DFT results

An O atom (bonded to 1 In, 1 Ga and 1 Zn; 3.10 Å from the defect) at interstitial H (charge -1; as H on metal; nearest metals In at 1.8 Å, In at 1.9 Å, Ga at 3.1 Å, Ga at 3.2 Å and Zn at 3.4 Å) in InGaZnO4 with an amorphous structure was studied in HSE06 on r²SCAN geometries (remark: such values missed their lab check; a learned potential made the glass; usually not the lowest form at this charge; includes a lasting rearrangement of the glass; the sign means little, as η is near 1), where its ¹⁷O quadrupolar coupling constant C_Q equals 5.43 MHz.
An O atom (bonded to 1 In, 1 Ga and 2 Zn; 3.50 Å from the defect) at an O vacancy (charge +2; the missing O was bonded to 1 In and 3 Zn; nearest metals Zn at 2.0 Å, In at 2.3 Å, Zn at 2.4 Å, Zn at 2.5 Å and In at 3.6 Å) in amorphous In-Ga-Zn oxide (In:Ga:Zn = 5:1:6) was studied in LAK on r²SCAN geometries (remark: such values missed their lab check; a learned potential made the glass), where its ¹⁷O quadrupolar coupling constant C_Q equals -3.31 MHz.
An O atom (bonded to 2 Ga and 1 Zn; 3.20 Å from the defect) at interstitial H (charge +1; as a hydroxyl; nearest metals Ga at 2.3 Å, Ga at 2.5 Å, Zn at 2.6 Å, In at 2.7 Å and Zn at 3.2 Å) in amorphous In-Ga-Zn oxide (In:Ga:Zn = 2:2:1) was studied in LAK on r²SCAN geometries (remark: such values missed their lab check; a learned potential made the glass), where its ¹⁷O quadrupolar coupling constant C_Q equals 4.58 MHz.
An O atom (bonded to 2 In, 1 Ga and 1 Zn; 3.04 Å from the defect) at interstitial H (charge +1; as a hydroxyl; nearest metals Zn at 2.2 Å, In at 2.5 Å, In at 2.6 Å, In at 2.7 Å and In at 2.9 Å) in amorphous In-Ga-Zn oxide (In:Ga:Zn = 10:1:1) was studied in LAK on r²SCAN geometries (remark: such values missed their lab check; a learned potential made the glass), where its ¹⁷O quadrupolar coupling constant C_Q equals -2.34 MHz.
An O atom (bonded to 4 In; 3.25 Å from the defect) at an O vacancy holding one H (charge +1; as H on metal; the missing O was bonded to 3 In and 1 Zn; nearest metals Zn at 1.9 Å, In at 2.1 Å, In at 2.2 Å, In at 2.4 Å and In at 3.6 Å) in a-InGaZnO (In:Ga:Zn = 4:1:1) was studied in DFT-r2SCAN (remark: such values missed their lab check; a learned potential made the glass), where its ¹⁷O quadrupolar coupling constant C_Q equals -2.97 MHz and its EFG tensor asymmetry equals 0.79.
An O atom (bonded to 1 In and 2 Ga; 3.94 Å from the defect) at interstitial H (charge -1; as a hydroxyl; nearest metals Ga at 2.4 Å, Ga at 2.4 Å, In at 2.6 Å, In at 2.6 Å and Ga at 3.0 Å) in a-InGaZnO (In:Ga:Zn = 1:3:2) was studied in HSE06 on r²SCAN geometries (remark: such values missed their lab check; a learned potential made the glass; it may ionize in a larger cell; metals trap two of the electrons, and in HSE06 such forms are almost never as stable as charge +1), where its ¹⁷O quadrupolar coupling constant C_Q equals 6.00 MHz.
An O atom (bonded to 1 Ga and 3 Zn; 3.29 Å from the defect) at an O vacancy holding one H (charge +1; as H on metal; the missing O was bonded to 1 Ga and 3 Zn; nearest metals Zn at 1.7 Å, Zn at 1.9 Å, Zn at 2.2 Å, Ga at 2.9 Å and Zn at 2.9 Å) in a-InGaZnO (In:Ga:Zn = 1:3:6) was studied in HSE06 on r²SCAN geometries (remark: such values missed their lab check; a learned potential made the glass), where its ¹⁷O quadrupolar coupling constant C_Q equals -4.36 MHz.
An O atom (bonded to 1 In and 3 Zn; 2.97 Å from the defect) at interstitial H (charge +1; as a hydroxyl; nearest metals Zn at 2.3 Å, Zn at 2.4 Å, Zn at 2.4 Å, Zn at 2.6 Å and Zn at 2.6 Å) in amorphous oxide of In and Zn in the atomic ratio 1:3 was studied in LAK on r²SCAN geometries (remark: such values missed their lab check; a learned potential made the glass), where its ¹⁷O quadrupolar coupling constant C_Q equals 3.22 MHz.
An O atom (bonded to 2 In and 1 Ga; 2.39 Å from the defect) at interstitial H (charge -1; as a hydroxyl; nearest metals Ga at 2.4 Å, In at 2.5 Å, Ga at 3.0 Å, In at 3.3 Å and Ga at 3.3 Å) in a-InGaZnO (In:Ga:Zn = 1:2:1) was studied in DFT-r2SCAN (remark: such values missed their lab check; a learned potential made the glass; metals trap two of the electrons, and in HSE06 such forms are almost never as stable as charge +1; includes a lasting rearrangement of the glass), where its ¹⁷O quadrupolar coupling constant C_Q equals 5.73 MHz and its EFG tensor asymmetry equals 0.54.
Within HSE06 on r²SCAN geometries, an O atom (bonded to 3 In; to 4 In without the defect; 3.02 Å from the defect) at an O vacancy (charge +2; the missing O was bonded to 4 In; nearest metals In at 2.3 Å, In at 2.3 Å, In at 2.5 Å, In at 3.0 Å and In at 3.2 Å) in amorphous oxide of In and Ga in the atomic ratio 3:1 (remark: such values missed their lab check; a learned potential made the glass; includes a lasting rearrangement of the glass) is found to have a ¹⁷O quadrupolar coupling constant C_Q of 5.70 MHz.